| compound | space group | system | functional | remark | result | lab value |
|---|---|---|---|---|---|---|
| W3SeS5 | - | two-dimensional structure | HSEsol | - | calculated band gap 2.43 eV | - |
| Al2CO (11-20) surface | P-6m2, hexagonal | 3.5 Å thick | DFT (PBEsol) | - | ionization potential 5.54 eV | - |
| ordered Ga0.2Al0.8As (100) surface | I-4, tetragonal | 4.5 Å thick | DFT (PBE) | - | electron affinity 4.43 eV | - |
| MoSSe | Cm, monoclinic | Br atom occupying a S lattice site (site 1 of 4), 25% Br-doped | PBE+D3(BJ) | doubtful | net spin moment of the cell 0.429 μB; largest spin moment on one atom 0.270 μB | - |
| Ga6PAs3Sb2 | P3m1, trigonal | - | DFT (PBE) | - | calculated gap between filled and empty levels 0.000 eV | - |
| ordered AlAs0.5Sb0.5 | R3m, rhombohedral | - | MACE-MPA-0 (machine-learned potential) | - | bulk modulus 61 GPa | - |
| M'-type LuTaO4 | - | - | DFT (r2SCAN) | - | energy of formation -3.55 eV per atom | - |
| trigonal Te (0001) surface | P3121, trigonal | 9.9 Å thick | DFT (PBE) | - | work function 4.50 eV | Te (P3121): work function 4.73 eV (thermal work function) |
| CdPb3O4 | P4mm, tetragonal | - | PBE+D3(BJ) | - | volume 19.0 Å³ per atom | - |
| beta-Ge3N4 | - | O atom occupying a N lattice site (site 2 of 2), 1 out of 16 | DFT (PBEsol) | - | lattice constant a 8.152 Å; lattice constant c 3.114 Å; mean distance from the doped site to its 3 nearest neighbours 1.930 Å; change in volume per atom 1.980 % | - |
| GaP | - | neutral P vacancy, 32 atoms/cell | hybrid DFT (HSE06) | - | calculated widest gap near the Fermi level 1.522 eV; calculated gap between filled and empty levels 0.000 eV | undoped GaP (zinc blende, F-43m): band gap 2.26 eV (indirect) |
| Sc5Al3N8 | C2/m | neutral Sc vacancy (site 2 of 3), 32-atom cell, from the pure elements | DFT (PBEsol) | doubtful | defect formation energy 8.79 eV | - |
| delta-Pd2Al3 (0001) surface | - | 15.7 Å thick | DFT (LDA) | - | density of states within about 0.2 eV of the Fermi level 0.238 states/eV per atom | - |
| Ge5Si7 | Cm | - | GFN1-xTB (tight binding) | - | bulk modulus 79 GPa | - |
| ordered W0.5Mo0.5Te2 | Pmn21, orthorhombic | - | PBE+D3(BJ) | - | lattice constant a 3.485 Å; lattice constant b 6.293 Å; lattice constant c 13.41 Å; density 8.923 g/cm³; mean distance to the nearest neighbour 2.738 Å; mean spacing of the layers 6.704 Å | - |
| YIn2GaN4 (010) surface | Cm, monoclinic | 8.9 Å thick | DFT (PBE) | - | ionization potential 4.41 eV | - |
| CsCl-type MgSc (110) surface | - | 7.6 Å thick | r²SCAN+rVV10 | - | work function 3.99 eV | - |
| Nb2Mn (0001) surface | P-3m1, trigonal | 14.2 Å thick | DFT (PBE) | doubtful | surface energy 2.22 J/m² | - |
| HfTiTaN3 (11-20) surface | P3m1, trigonal | 9.2 Å thick | DFT (LDA) | - | surface energy 2.93 J/m² | - |
| LiAlH4 (110) surface | P-43m, cubic | 5.7 Å thick | DFT (LDA) | - | electron affinity 2.82 eV | - |
| Ca2NH (11-20) surface | P-3m1, trigonal | 5.3 Å thick | DFT (PBE) | - | ionization potential 2.60 eV | - |
| Mg2ZnCl6 | C2/m, monoclinic | two-dimensional structure, 2 ML | PBE+D3(BJ) | - | ionization potential 7.92 eV | - |
| TaSnSe4 | P-3m1, trigonal | neutral interstitial F atom, 24-site supercell, all Δμ = 0 relative to the elemental phases | SevenNet-0 (machine-learned potential) | doubtful: it includes the strain energy of another functional's geometry | defect formation energy -1.89 eV | - |
| Cd6S5Se | P1, triclinic | - | BLYP+D3 | - | hole mass (harmonic mean over directions) 0.335 m_e | - |
| WCrSi4 (100) surface | C2/m, monoclinic | 15.3 Å thick | DFT (LDA) | doubtful: it includes the strain energy of another functional's geometry | surface energy 2.70 J/m² | - |
| InGa3AlAs5 | Cm, monoclinic | - | HSE06@PBE | - | calculated band gap 0.81 eV | - |
| β-HgS (110) surface | F-43m, cubic | 12.5 Å thick | DFT (PBEsol) | - | ionization potential 5.52 eV | HgS (phase not stated): ionisation energy 5.9 eV (photoelectric threshold) |
| ordered WGe0.5Si1.5 | Amm2, orthorhombic | - | r²SCAN+D3(BJ) | - | density of states within about 0.4 eV of the Fermi level 0.135 states/eV per atom | - |
| Sc2AlN3 | Immm | - | DFT (PBE) | - | energy of formation -1.58 eV per atom | - |
| rutile SnO2 (100) surface | - | 7.2 Å thick | RPBE+D3 | - | ionization potential 7.85 eV | SnO2 (P42/mnm): ionisation energy 8.6 eV |
| InSb (110) surface | - | 4.7 Å thick | revPBE | doubtful: it includes the strain energy of another functional's geometry | surface energy 0.22 J/m² | - |
| HfZr2Si3N8 | Pm, monoclinic | - | DFT (PBEsol) | - | mean distance from Zr to its 4 nearest neighbours 2.006 Å | - |